DFT results

r²SCAN+rVV10 gives UCr2Cs2Se6 (C2/m) an energy separation to the next valence band of the same spin of 0.00 eV.
r2SCAN gives Ca3Cu2O5 (Immm) an energy separation to the next valence band of the same spin of 0.00 eV.
r²SCAN+U gives Pd3Mn2O8 (C2/m) an energy separation to the next valence band of the same spin of 0.06 eV.
r²SCAN+rVV10 gives CrAgO4 (C2/m) an energy separation to the next valence band of the same spin of 0.00 eV.
r2SCAN gives NpCuPb2O8 (C2/m) an energy separation to the next valence band of the same spin of 0.04 eV.
r²SCAN+U gives CrCaO3 (P-1) an energy separation to the next valence band of the same spin of 0.01 eV.
r²SCAN+rVV10 predicts that MnGdRbS3 (Cmcm) has an energy separation to the next valence band of the same spin of 0.00 eV.
r2SCAN predicts that U2CeLi3Se6 (C2/m) has an energy separation to the next valence band of the same spin of 0.01 eV.
r2SCAN gives UBeRbS4 (P21/m) an energy separation to the next valence band of the same spin of 0.15 eV.
r²SCAN+rVV10 gives CrHg2Cs2Br4 (I4/mmm) an energy separation to the next valence band of the same spin of 0.39 eV.
r²SCAN+rVV10 gives C10H14MnO9 (P-1) an energy separation to the next valence band of the same spin of 0.27 eV.
r²SCAN+U gives MgMn2(PO4)2 (Amm2) an energy separation to the next valence band of the same spin of 0.03 eV.
r2SCAN predicts that TiAgF6 (P-1) has an energy separation to the next valence band of the same spin of 0.22 eV.
r2SCAN predicts that CuLiCs2F6 (P-3m1) has an energy separation to the next valence band of the same spin of 0.00 eV and a magnitude of the VBM offset between spin channels of 0.51 eV.
r²SCAN+rVV10 predicts that AuSe4S2Cl2 (P-1) has an energy separation to the next valence band of the same spin of 0.46 eV.
r²SCAN+rVV10 predicts that NpCsGeI6 (C2) has an energy separation to the next valence band of the same spin of 0.04 eV and a magnitude of the VBM offset between spin channels of 0.80 eV.
r²SCAN+U predicts that CrBaSbO6 (P312) has an energy separation to the next valence band of the same spin of 0.49 eV.
r²SCAN+U predicts that NiSnO3 (nickel(II) stannate) (R3c) has an energy separation to the next valence band of the same spin of 0.00 eV.
r²SCAN+rVV10 predicts that MnYKSe3 (Cmcm) has an energy separation to the next valence band of the same spin of 0.00 eV.
r²SCAN+U gives CoLi2Rb2O4 (P-1) an energy separation to the next valence band of the same spin of 0.07 eV.
r2SCAN gives T′-La2CuO4 (I4/mmm) an energy separation to the next valence band of the same spin of 0.25 eV.
r²SCAN+U predicts that FeZrP3O12 (Pna21) has an energy separation to the next valence band of the same spin of 0.00 eV.
r2SCAN gives Ru2K3RbO8 (P-3m1) an energy separation to the next valence band of the same spin of 0.00 eV.
r²SCAN+U predicts that double perovskite TaCrCa2O6 has an energy separation to the next valence band of the same spin of 0.16 eV.
r2SCAN predicts that Sr2Ag(PO4)2 (C2/m) has an energy separation to the next valence band of the same spin of 0.84 eV.
r2SCAN predicts that Au2Gd4O9 (Pbcn) has an energy separation to the next valence band of the same spin of 0.00 eV.
r²SCAN+U gives Ag3UCl8 (C222) an energy separation to the next valence band of the same spin of 0.00 eV.
r²SCAN+U+rVV10 predicts that TlCaFeCl5 (C2/c) has an energy separation to the next valence band of the same spin of 0.71 eV.
r²SCAN+U gives NiMoO4 (nickel(II) molybdate) (P21/c) an energy separation to the next valence band of the same spin of 0.01 eV.
r2SCAN gives SrAgF6 (P-1) an energy separation to the next valence band of the same spin of 0.78 eV.
r²SCAN+U predicts that Ba3Ti2MoO9 (C2/m) has an energy separation to the next valence band of the same spin of 0.01 eV.
r²SCAN+U gives PaFe2LaO8 (I-4m2) an energy separation to the next valence band of the same spin of 0.15 eV.